Computed values

At the mBEEF level, rhombohedral PdCo2Si4 [R-3m] (remark: doubtful: it includes the strain energy of another functional's geometry) shows a ΔEf of -0.36 eV per atom.
According to DFT-r2SCAN, monoclinic Sr2Li2TiSe5 [C2/m] has a ΔEf of -1.72 eV per atom.